Calculated properties

OH adsorption complex on clean Cu(110), undissociated, 0.93 molecules/nm²
functional: RPBE
shortest bond from adsorbate O to surface Cu: 1.98 Å